DFT results

Compound & Space group & System & Theory & Remark & Electron affinity [eV] \\
\hline
orthorhombic Al2PSb & Pmc21 & (110)-oriented surface, t_film = 10.6 Å & SCAN+rVV10 & - & 3.9 \\
Hf3Zr2S2Se8 & - & two-dimensional crystal & EV93 & - & 4.6 \\
monoclinic InAl2P3 & Cc & (010)-oriented surface, t_film = 17.8 Å & WC & - & 4.2 \\
tetragonal PbB2Se4 & I422 & (100)-oriented surface, t_film = 14.8 Å & GGA-PBEsol & - & 3.9 \\
orthorhombic RbTlAu2I4 & I222 & (010)-oriented surface, t_film = 4.3 Å & r²SCAN & - & 2.7 \\
orthorhombic ytterbium(II) bromide & Pnnm & (110)-oriented surface, t_film = 9.3 Å & HSE & 4f levels left out & 2.7 \\
CsHgBrI2 & P21/m & (010) surface, 16.8 Å film & GGA-PBEsol & - & 3.8 \\
RhPCl2 & - & two-dimensional crystal & MS1 & doubtful & 4.7 \\
Li2Nb2Se3S & P3m1 & (11-20) surface, 8.6 Å film & r2SCAN+D3(BJ)-ATM & - & 4.3 \\
orthorhombic RbSr2BiO5 & Immm & (100)-oriented surface, t_film = 4.2 Å & r²SCAN & - & 2.6 \\
hexagonal CaAuSb & P63mc & (10-10)-oriented surface, t_film = 16.1 Å & HSE & - & 3.7 \\
orthorhombic SrAu2SiSe4 & I222 & (100)-oriented surface, t_film = 9.8 Å & PBEsol+D3 & - & 3.4 \\
double perovskite Sr2CuOsO6 & - & (100)-oriented surface, t_film = 10.7 Å & r²SCAN & - & 4.7 \\
cristobalite-type germanium oxide & P41212 & (001)-oriented surface, t_film = 5.4 Å & r2SCAN+D3(BJ) & - & 5.6 \\
strontium tungstate & - & (010) thin film, about 12 Å thick, orientation given in the ordered crystal's axes, with sulfur in place of the outermost oxygen & r²SCAN & - & 4.4 \\
hexagonal La2LuScO6 & P-6m2 & (11-20)-oriented surface, t_film = 3.8 Å & GGA-PBEsol & - & 2.0 \\
LiCaAs & - & (001) thin film, thickness: approx. 8 Å & GGA-PBEsol & - & 1.9 \\
high-temperature La2WO6 & - & (010)-oriented surface, t_film = 8.8 Å & r²SCAN & - & 3.1 \\
PbSn2Se2Te & P3m1 & (11-20) surface, 4.3 Å film & rev-vdW-DF2 & - & 3.8 \\
rhombohedral RbNaHg2Br6 & R-3 & (11-20)-oriented surface, t_film = 14.2 Å & HSE & doubtful: the cells may differ in a second way, such as a distortion that only some of them made, so their differences needn't come from the stated change & 4.0 \\
monoclinic In5AsSb4 & Cm & (010)-oriented surface, t_film = 4.6 Å & r²SCAN & - & 3.7 \\
InAlSe3 & - & two-dimensional crystal & GGA-PBEsol & doubtful & 5.1 \\
monoclinic LiMgCl2Br & P21/m & (010)-oriented surface, t_film = 7.5 Å & r²SCAN & - & 2.2 \\
orthorhombic strontium orthogermanate & Fddd & (010)-oriented surface, t_film = 13.0 Å & HISS & - & 2.0 \\
monoclinic Sr2TaN3 & C2/c & (001)-oriented surface, t_film = 6.2 Å & HSE & - & 2.0 \\
monoclinic W3Mo2S10 & Cm & two-dimensional crystal, 1L & r2SCAN+D3(BJ) & - & 4.2 \\
hexagonal Na3Ba3AsSb2 & P-62m & (10-10)-oriented surface, t_film = 21.6 Å & optB86b-vdW & - & 2.5 \\
tetragonal Na3BrI2 & I4/mmm & (110)-oriented surface, t_film = 9.4 Å & GGA-PBEsol & - & 2.2 \\
tetragonal MgAg2SiS4 & I-42m & (100)-oriented surface, t_film = 5.5 Å & r2SCAN+D3(BJ) & - & 3.2 \\
tetragonal Cs2TeCl4Br2 & I4/mmm & (100)-oriented surface, t_film = 15.1 Å & HSEsol & - & 3.6 \\
La2MnNiO6 & P21/c & (010) surface, 8.1 Å film & r²SCAN & - & 4.5 \\
trigonal MgBe2N2 & P-3m1 & (10-11)-oriented surface, t_film = 9.1 Å & PBEsol+D3 & - & 1.1 \\